Calculated properties

compound  space group  theory  formation energy [eV per atom]
Ag1 Sn4 Sr1  P21/m, No. 11  r2SCAN meta-GGA  -0.19
B4 H16 Zr1  P-43m, No. 215  r2SCAN+rVV10  -0.19
Cs1 Nb1 O6 Pu1  Imma, No. 74  r2SCAN+U  -2.69
H4 S1 Tm2  R-3m, No. 166  r2SCAN meta-GGA  -1.19
Ca2 Ge4 Ir1 Pt1  Amm2, No. 38  r2SCAN meta-GGA  -0.67
FeB-type YNi  Pnma, No. 62  r2SCAN meta-GGA  -0.37
Cl6 Hg1 K1 Rh1  P-31c, No. 163  r2SCAN+rVV10  -1.20
CsTbTe2  P63/mmc  r2SCAN+rVV10  -1.67